Calculated properties

With r2SCAN, we obtain for Mg₄NbPt₅ (No. 123) a real permittivity ε′ at 633 nm of -10 and an absorptive part ε_2 of the complex permittivity for 633 nm light of 19.